First-principles data

Q: What does r2SCAN, static, by perturbation theory give for WSb2O6 (Pc)?
A: The powder average of the second-order non-linear coefficient d at zero frequency is 8.58 pm/V and the maximum static SHG coefficient for parallel polarizations is 12.59 pm/V.

Q: What does r2SCAN, static, by perturbation theory give for orthorhombic ScO(OH) (Cmc21, orthorhombic)?
A: The powder average of the second-order non-linear coefficient d at zero frequency is 1.15 pm/V and the maximum static SHG coefficient for parallel polarizations is 2.00 pm/V.

Task: estimate the r2SCAN, static, by perturbation theory result for tetragonal PbTiO3 (P4mm, tetragonal).
Answer: powder average of the second-order non-linear coefficient d at zero frequency 19.96 pm/V and maximum static SHG coefficient for parallel polarizations 23.52 pm/V

Q: What does r2SCAN, static, by perturbation theory give for triclinic GaSb(PO4)2 (P1, triclinic)?
A: The powder average of the second-order non-linear coefficient d at zero frequency is 1.28 pm/V and the maximum static SHG coefficient for parallel polarizations is 2.85 pm/V.

Q: What does r2SCAN, static, by perturbation theory give for cubic RbBH4 (F-43m)?
A: The powder average of the second-order non-linear coefficient d at zero frequency is 0.04 pm/V and the maximum static SHG coefficient for parallel polarizations is 0.05 pm/V.

Task: estimate the r2SCAN, static, by perturbation theory result for rhombohedral Sb2O3 (R32, rhombohedral).
Answer: powder average of the second-order non-linear coefficient d at zero frequency 0.98 pm/V and maximum static SHG coefficient for parallel polarizations 1.42 pm/V

Q: What does r2SCAN, static, by perturbation theory give for tetragonal LiCdPS4 (I-4, tetragonal)?
A: The powder average of the second-order non-linear coefficient d at zero frequency is 10.40 pm/V and the maximum static SHG coefficient for parallel polarizations is 14.21 pm/V.

Q: What does r2SCAN, static, by perturbation theory give for rhombohedral CsGaH4 (R3m, rhombohedral)?
A: The powder average of the second-order non-linear coefficient d at zero frequency is 0.69 pm/V and the maximum static SHG coefficient for parallel polarizations is 1.04 pm/V.

Q: What does r2SCAN, static, by perturbation theory give for Li3VS4 (I-42m)?
A: The powder average of the second-order non-linear coefficient d at zero frequency is 14.57 pm/V and the maximum static SHG coefficient for parallel polarizations is 19.91 pm/V.

Task: estimate the r2SCAN, static, by perturbation theory result for BaBeSiO4 (P31c).
Answer: powder average of the second-order non-linear coefficient d at zero frequency 0.87 pm/V and maximum static SHG coefficient for parallel polarizations 1.23 pm/V

Q: What does r2SCAN, static, by perturbation theory give for MoTeO5 (Ima2)?
A: The powder average of the second-order non-linear coefficient d at zero frequency is 8.31 pm/V and the maximum static SHG coefficient for parallel polarizations is 14.54 pm/V.

Task: estimate the r2SCAN, static, by perturbation theory result for monoclinic Li7Ge2VO10 (Cm, monoclinic).
Answer: powder average of the second-order non-linear coefficient d at zero frequency 0.66 pm/V and maximum static SHG coefficient for parallel polarizations 0.91 pm/V

Q: What does r2SCAN, static, by perturbation theory give for rhombohedral K2NbVO6 (R3m, rhombohedral)?
A: The powder average of the second-order non-linear coefficient d at zero frequency is 21.18 pm/V and the maximum static SHG coefficient for parallel polarizations is 27.23 pm/V.

Q: What does r2SCAN, static, by perturbation theory give for Li2GeO3 (Cmc21)?
A: The powder average of the second-order non-linear coefficient d at zero frequency is 0.36 pm/V and the maximum static SHG coefficient for parallel polarizations is 0.61 pm/V.

Task: estimate the r2SCAN, static, by perturbation theory result for tetragonal Sr2CaSi3P6 (I-42d, tetragonal).
Answer: powder average of the second-order non-linear coefficient d at zero frequency 20.86 pm/V and maximum static SHG coefficient for parallel polarizations 28.50 pm/V

Task: estimate the r2SCAN, static, by perturbation theory result for rhombohedral KBiTeS (R3m, rhombohedral).
Answer: powder average of the second-order non-linear coefficient d at zero frequency 36.75 pm/V and maximum static SHG coefficient for parallel polarizations 53.66 pm/V

Task: estimate the r2SCAN, static, by perturbation theory result for trigonal AgNbCl6 (P312, trigonal).
Answer: powder average of the second-order non-linear coefficient d at zero frequency 33.21 pm/V and maximum static SHG coefficient for parallel polarizations 48.12 pm/V

Task: estimate the r2SCAN, static, by perturbation theory result for orthorhombic Sr(OH)2·H2O (Pmc21, orthorhombic).
Answer: powder average of the second-order non-linear coefficient d at zero frequency 0.33 pm/V and maximum static SHG coefficient for parallel polarizations 0.47 pm/V

Task: estimate the r2SCAN, static, by perturbation theory result for tetragonal InBP2O8 (I-4, tetragonal).
Answer: powder average of the second-order non-linear coefficient d at zero frequency 1.63 pm/V and maximum static SHG coefficient for parallel polarizations 2.22 pm/V

Task: estimate the r2SCAN, static, by perturbation theory result for KAgNb2O6 (R3).
Answer: powder average of the second-order non-linear coefficient d at zero frequency 15.59 pm/V and maximum static SHG coefficient for parallel polarizations 20.32 pm/V

Q: What does r2SCAN, static, by perturbation theory give for monoclinic LiBeH2(BH4) (C2, monoclinic)?
A: The powder average of the second-order non-linear coefficient d at zero frequency is 0.24 pm/V and the maximum static SHG coefficient for parallel polarizations is 0.56 pm/V.

Q: What does r2SCAN, static, by perturbation theory give for RbAlH4 (F-43m)?
A: The powder average of the second-order non-linear coefficient d at zero frequency is 1.27 pm/V and the maximum static SHG coefficient for parallel polarizations is 1.73 pm/V.

Task: estimate the r2SCAN, static, by perturbation theory result for Li2TlBi3F16 (P2).
Answer: powder average of the second-order non-linear coefficient d at zero frequency 8.36 pm/V and maximum static SHG coefficient for parallel polarizations 14.06 pm/V

Task: estimate the r2SCAN, static, by perturbation theory result for rhombohedral CaTiO3 (R3c, rhombohedral).
Answer: powder average of the second-order non-linear coefficient d at zero frequency 11.03 pm/V and maximum static SHG coefficient for parallel polarizations 18.92 pm/V